Q: What does HISS give for Pb_Nb in hexagonal Au2Nb (space group P6/mmm) (1 in 9)?
A: The density of states within about 0.4 eV of the Fermi level is 0.357 states/eV per atom.

Task: estimate the GGA-PBEsol result for Zr8CN7 (space group P4/mmm).
Answer: density of states within about 0.4 eV of the Fermi level 0.301 states/eV per atom

Task: estimate the r²SCAN result for Ge substituting for Sn (site 2 of 3) in MgLa2Sn8 (space group Cmmm) (1 in 24) (remark: doubtful: this method may have relaxed the cell to another structure than the given one).
Answer: density of states within about 0.4 eV of the Fermi level 0.497 states/eV per atom

Q: What does SCAN+rVV10 give for O_S in 1T-TaS2 (space group P-3m1) (25% O)?
A: The density of states within about 0.4 eV of the Fermi level is 0.549 states/eV per atom.

Q: What does HSE06 give for neutral V_Ti (next to 2 Ga, 8 Ti and 2 Zn) in tetragonal GaZnTi6 (space group P4/mmm) (32-atom cell)?
A: The density of states within about 0.4 eV of the Fermi level is 0.769 states/eV per atom.

Task: estimate the GGA-PBEsol result for monoclinic Al6CuNi2Rh3 (space group C2/m).
Answer: density of states within about 0.4 eV of the Fermi level 0.451 states/eV per atom

Q: What does GGA-PBEsol give for Zr_Ta in trigonal Mo2NbTaC2 (space group P3m1) (1 in 4)?
A: The density of states within about 0.4 eV of the Fermi level is 0.382 states/eV per atom.

Q: What does LDA give for neutral V_Sr in tetragonal Ni2SrSb2 (space group P4/nmm) (30-atom cell)?
A: The density of states within about 0.4 eV of the Fermi level is 0.625 states/eV per atom.

Q: What does r²SCAN give for monoclinic Ni3Ti2Si4 (space group P2_1/c)?
A: The density of states within about 0.4 eV of the Fermi level is 0.436 states/eV per atom.

Q: What does LDA (VWN) give for trigonal Ti8Si2C3N3 (space group P-3m1)?
A: The density of states within about 0.4 eV of the Fermi level is 0.326 states/eV per atom.

Task: estimate the HSE06 result for NbIrCu4 (space group F-43m) (remark: doubtful: the average over energy may be far from the value at the Fermi level itself, and can even change the other way).
Answer: density of states within about 0.4 eV of the Fermi level 0.145 states/eV per atom

Q: What does r²SCAN give for neutral V_Hf (site 4 of 4) in monoclinic Hf8CN7 (space group P2/m) (32-atom cell)?
A: The density of states within about 0.4 eV of the Fermi level is 0.233 states/eV per atom.

Q: What does r²SCAN give for hexagonal Pb2HgHf6 (space group P-62m)?
A: The density of states within about 0.4 eV of the Fermi level is 0.647 states/eV per atom.

Task: estimate the r²SCAN+rVV10 result for tetragonal AuHf4S8 (space group I-4m2).
Answer: density of states within about 0.4 eV of the Fermi level 0.302 states/eV per atom

Q: What does rev-vdW-DF2 give for Hf5TiN6 (space group P2/m)?
A: The density of states within about 0.4 eV of the Fermi level is 0.332 states/eV per atom.

Q: What does HSE06 give for neutral V_Rh in cubic Ag7Rh (space group Fm-3m) (32-atom cell)?
A: The density of states within about 0.4 eV of the Fermi level is 0.300 states/eV per atom.

Task: estimate the HLE17 result for a neutral Fe vacancy (3-fold site) in Fe2SnBiO6 (space group R3) (40-atom cell) (remark: not the ground state).
Answer: density of states within about 0.4 eV of the Fermi level 0.240 states/eV per atom, spin polarisation near the Fermi level -99.88 %, net spin moment of the cell 34 μB and largest spin moment on one atom 3.972 μB

Task: estimate the r²SCAN-L result for Se substituting for Pd in kotulskite (PdTe) (space group P63/mmc) (1 in 16).
Answer: density of states within about 0.4 eV of the Fermi level 0.558 states/eV per atom

Q: What does r²SCAN give for Ti substituting for Zr in Zr2Al3 (space group Fdd2) (1 in 12)?
A: The density of states within about 0.4 eV of the Fermi level is 0.533 states/eV per atom.

Task: estimate the HSE06 result for neutral O_i in hexagonal Zn3Pt2Sr (space group P6/mmm) (36-atom cell).
Answer: density of states within about 0.4 eV of the Fermi level 0.278 states/eV per atom

Task: estimate the r²SCAN result for Sn_Pb in trigonal PbPdLa (space group P31m) (1 in 9).
Answer: density of states within about 0.4 eV of the Fermi level 0.394 states/eV per atom

Task: estimate the BEEF-vdW result for Au substituting for Rh (site 1 of 3) in Y2Rh4AlGe3 (space group P-4m2) (25% Au).
Answer: density of states within about 0.4 eV of the Fermi level 0.645 states/eV per atom

Q: What does HSE12s give for Te_Se (site 1 of 3) in triclinic Mo2Nb2S5Se3 (space group P1) (1 in 6)?
A: The density of states within about 0.4 eV of the Fermi level is 0.414 states/eV per atom.

Q: What does vdW-DF-C09 give for neutral V_Co (site 3 of 4) in orthorhombic Co6MoTi (space group Pmm2) (32-atom cell)?
A: The density of states within about 0.4 eV of the Fermi level is 1.322 states/eV per atom, the spin polarisation near the Fermi level is -8.06 %, the net spin moment of the cell is 6.612 μB and the largest spin moment on one atom is 0.600 μB.

Task: estimate the r²SCAN+rVV10 result for neutral V_Cu (site 3 of 3) in tetragonal Cu3NiPd4 (space group P4/mmm) (32-atom cell).
Answer: density of states within about 0.4 eV of the Fermi level 0.717 states/eV per atom, spin polarisation near the Fermi level -31.87 %, net spin moment of the cell 6.657 μB and largest spin moment on one atom 1.207 μB

Q: What does r²SCAN give for Mo_Ta in tetragonal Al2NbTa (space group P4/mmm) (1 in 8)?
A: The density of states within about 0.4 eV of the Fermi level is 0.473 states/eV per atom.

Q: What does r²SCAN give for monoclinic Al8Ir2Ge (space group C2/m)?
A: The density of states within about 0.4 eV of the Fermi level is 0.232 states/eV per atom.

Q: What does LDA give for Cu_Ge in hexagonal Ti5Ge3 (space group P6_3/mcm) (1 in 12)?
A: The density of states within about 0.4 eV of the Fermi level is 0.828 states/eV per atom.

Task: estimate the r²SCAN result for neutral Si_Rh (5-fold site) in hexagonal Rh6SrGe3Si (space group P-6m2) (33-atom cell).
Answer: density of states within about 0.4 eV of the Fermi level 0.377 states/eV per atom

Q: What does LDA give for Cl substituting for S (site 6 of 7) in TiMo3S7Se (space group Pm) (1 in 28)?
A: The density of states within about 0.4 eV of the Fermi level is 0.310 states/eV per atom.

Q: What does HSE06 give for monoclinic AlZn2AgLa4 (space group C2/m)?
A: The density of states within about 0.4 eV of the Fermi level is 0.763 states/eV per atom.

Q: What does r²SCAN give for neutral V_Ru in tetragonal AlRu2Ta3 (space group P4/mmm) (24-atom cell)?
A: The density of states within about 0.4 eV of the Fermi level is 0.670 states/eV per atom.